{"formula": "4H hexagonal KTaO3", "case": "stress-free, space group P21", "xc": "HSE06 on r2SCAN+rVV10 geometries", "remark": "not checked against measurements; the 4H hexagonal cell's phonons weren't tested", "theoretical band gap Eg [eV]": 4.04}
{"formula": "rock-salt GaN doped with 20.8 at.% Sc (cation basis)", "case": "stress-free, one quasi-random Ga38Sc10N48 cell", "xc": "r2SCAN meta-GGA", "remark": "the same calculation in HSE06 missed its lab check", "theoretical band gap Eg (counting any defect levels) [eV]": 1.95}
{"formula": "Gd-doped wurtzite GaN with Gd on 16.7% of cation sites", "case": "(0001) film at +2% biaxial strain, one quasi-random Ga40Gd8N48 cell, lowest unconstrained path found for polarization reversal in 48 formula units", "xc": "HSE06 on r2SCAN+rVV10 geometries", "remark": "4f levels left out", "theoretical band gap Eg (at the transition state) [eV]": 2.62}
{"formula": "(112̄0)-plane 180° domain wall of wz-GaN", "case": "the armchair inversion boundary, at +1% biaxial strain across the polar axis", "xc": "HSE06 on r2SCAN+rVV10 geometries", "remark": "not checked against measurements; small changes of the gap are unreliable", "theoretical band gap Eg (of a single domain, on the supercell's k-mesh) [eV]": 3.10, "theoretical band gap Eg (with the walls, on the supercell's k-mesh) [eV]": 3.08, "VBM position relative to the single-domain VBM [eV]": 0.05, "CBM shift with respect to the single domain [eV]": 0.03}
{"formula": "Ca-Ta codoped zincblende AlN with 25% and 12.5% of the cations replaced, respectively", "case": "stress-free, one quasi-random Al30Ca12Ta6N48 cell", "xc": "DFT (PBEsol)", "remark": "the same calculation in HSE06 missed its lab check", "theoretical band gap Eg (counting any defect levels) [eV]": 1.57}